Calculated properties

| Compound | Space group | Case | Functional | Remark | Isotropic hyperfine coupling constant of ¹⁷⁷Hf [MHz] | Dipolar ¹⁷⁷Hf hyperfine coupling constant T (A∥ = a_iso + 2T) [MHz] |
|---|---|---|---|---|---|---|
| monoclinic HfO₂ | - | complex formed by an yttrium atom occupying a hafnium lattice site and a niobium atom occupying a hafnium lattice site, charge -1, spin 1/2, about C1 symmetry, nucleus: Hf with 7 O at 2.04 to 2.24 Å, 3.4 Å from the atom with the most spin | r²SCAN on HSE06 geometries | hardly checked against measurements for such a metal; the isotropic part lacks core polarization | 17.8 | 0.29 |
| Hf1 O4 Zr1 | Pc | complex formed by an yttrium atom occupying a hafnium lattice site and a magnesium atom occupying a hafnium lattice site, polar orthorhombic phase, Hf and Zr in alternate (001) planes, charge 0, spin 1/2, about C1 symmetry, nucleus: Hf with 8 O at 2.04 to 2.63 Å, 2.63 Å from the atom with the most spin | PBEsol on HSE06 geometries | a lower, rearranged state exists; the isotropic part lacks core polarization | -7.85 | -0.23 |